Simulation summary

Within DFT (PBEsol), Sr2NiPt5Ga8 in I4/mmm (short dopant–dopant distance) (remark: doubtful) is found to have a DOS within ~0.4 eV of EF of 0.447 states/eV per atom.
A neutral Ga antisite on the Pd site in LaPdGaN in P4/nmm (32-atom simulation cell) was studied in r2SCAN+SOC, where its DOS within ~0.4 eV of EF equals 0.317 states/eV per atom.